Calculated properties

CuRbS (11-24) surface [P6_3/mmc, No. 194] by r2SCAN meta-GGA => surface energy 0.3 J/m2
C40 Al2W by r2SCAN meta-GGA => density 8.66 g/cm³, cohesive energy 5.07 eV/atom, states at Fermi level 0.726 per eV per atom
V2Mo2Fe2Si5 [Ibam] by GGA-PBEsol => energy of formation -0.5 eV/atom
ordered CdSnSb1.5P0.5 [C2, No. 5] by r2SCAN+rVV10 => density 5.60 g/cm³, energy above competing phases 17 meV/atom, cohesive energy 2.75 eV/atom
ZrTa2S6 [C2/m] by r2SCAN+rVV10, from the Fermi surface => mean plasma frequency 3.64 eV
BaSrHgSn [F-43m] by perturbation theory (r2SCAN) => electronic permittivity, as AMSET was given it 41.6
Pt2IrRa6 [C2/m, No. 12] by linear response in r2SCAN => electron-phonon coupling λ in r2SCAN 0.17
FeZr2P3O12 [R-3c, No. 167] by r2SCAN+U => calculated least direct gap 1.34 eV
NiFe2H [I4/mmm, No. 139] by phonons alone in PBEsol, with the spins held in order, at 300 K => phonon-limited resistivity at 300 K 8.05 μΩ cm, phonon-limited mean free path of electrons at 300 K 18.6 nm
Al5CuS8 thiospinel by DD-RSH-CAM with spin-orbit coupling => calculated excess of the least direct gap over the band gap by DD-RSH-CAM 0.00 eV
Hf2Sc4Si6O19N2 [C2/m, No. 12] by r2SCAN meta-GGA => density 4.54 g/cm³, cohesive energy 6.83 eV/atom
TaRe2Al [Fm-3m] by r2SCAN meta-GGA => energy of formation -0.3 eV/atom
Tb8P2S7 [P-31m, No. 162] by r2SCAN meta-GGA => least plasma energy over polarisations 2.77 eV, ratio of the second-greatest to the greatest of the three principal plasma energies 1, share of sunlight that a flat surface absorbs 50 %, transmittance of daylight through a film 200 nm thick 22 %, plasmonic quality −ε1/ε2 at 555 nm 0.00, reflectance at 555 nm 5 %
V3Mg4AgO12 [I-42d, No. 122] by r2SCAN meta-GGA => bulk modulus 122 GPa
Mo2V2O11 [P1, No. 1] by r2SCAN+U => energy of formation -2.0 eV/atom
Cs2Te2S [Pnma, No. 62], start: r²SCAN by GW (G0W0 from r2SCAN) => calculated band gap 2.3 eV
CuBa2O3 [P4_2/mmc, No. 131] by r2SCAN+U with independent particles and r2SCAN+U's gap, where absorption reaches 1 per μm (remark: by direct transitions alone, 0.64 eV above the indirect gap) => photon energy at which absorption reaches 1 per μm 1.61 eV
La4As2O4S5 [P1] by r2SCAN+rVV10 => calculated band gap 1.6 eV
Al3HgNi2 [R-3m, No. 166] by r2SCAN meta-GGA => volume 15 Å³/atom
CuAlO2 (copper aluminum dioxide) [Pna2_1, No. 33] by r2SCAN meta-GGA => density 4.63 g/cm³, energy above competing phases 201 meV/atom, cohesive energy 5.38 eV/atom; vs experiment: CuAlO2 (rhombohedral, R-3m): density = 5.104 g/cm³ (X-ray)
ordered Cs2Mg0.5Zn2.5Te4 [C2, No. 5] by Meep, on r2SCAN with the gap of HSE06 => wire-grid extinction ratio at 248 nm 55.0 dB, wire-grid transmittance at 248 nm 41 %
NiV2O6 (nickel(II) metavanadate) [R3, No. 146] by r2SCAN+U => energy of formation -2.0 eV/atom
LiUF6 [R-3] by r2SCAN+U => bulk modulus 15 GPa
ordered Hg0.5Zn0.5Ga2O4 [F-43m, No. 216], temperature: 300, bands: hse06, carriers: electrons, doping: 19 by AMSET (r2SCAN's bands fitted to HSE06's, with spin-orbit coupling) => mobility of electrons at 300 K by AMSET 246 cm²/(V s), mobility of electrons at 300 K by AMSET along the second-best axis 246 cm²/(V s), share of polar phonons in the pure crystal's scattering of electrons at 300 K 91 %, rate at which polar phonons scatter electrons in the pure crystal at 300 K 26.2 per ps, mobility with 10¹⁹ electrons per cm³ at 300 K by AMSET 181 cm²/(V s), conductivity with 10¹⁹ electrons per cm³ at 300 K by AMSET 290 S/cm
ZnAl2SnSb4 [P-42m] by HSE06 hybrid DFT => calculated band gap 0.3 eV
MoAlLuO6 [Pna2_1, No. 33] by r2SCAN+U => bulk modulus 191 GPa
Al2Zr3 [P4_2/mnm, No. 136] by r2SCAN meta-GGA => shear modulus 69 GPa, Young's modulus 172 GPa
Al2BeSiAs4 [I-4, No. 82], temperature: 300 by Boltzmann equation in r2SCAN => mean lattice thermal conductivity in r2SCAN at 300 K 84.8 W/(m K), lattice thermal conductivity in its worst direction at 300 K by the Boltzmann equation in r2SCAN 75.60 W/(m K), ratio of the best direction's lattice thermal conductivity to the worst's at 300 K by the Boltzmann equation in r2SCAN 1.18, mean width of the phonons, as a share of their frequency, at 300 K by the Boltzmann equation in r2SCAN 0.30 %, share of the lattice thermal conductivity that is tunnelling between modes at 300 K by the Boltzmann equation in r2SCAN 0.08 %
perovskite NiLiH3 by GGA-PBEsol => volume 7 Å³/atom
BiAl2P [I-42d, No. 122] by r2SCAN meta-GGA => bulk modulus 64 GPa
tetragonal yttrium oxide fluoride (1 0 1) surface by r2SCAN meta-GGA => ionization energy 6.3 eV
AlScCO [P-3m1, No. 164] by HSE06 hybrid DFT => complexity factor of the electrons in HSE06 4.3, electron mass in HSE06, in the lightest direction 0.55 mₑ, electron mass in HSE06, in the heaviest direction 1.06 mₑ, least vertical distance from the electrons' band to the next, near its edge, in HSE06 1.08 eV, assured complexity factor of the electrons in HSE06 4.3, assured density-of-states mass of the electrons in HSE06 1.72 mₑ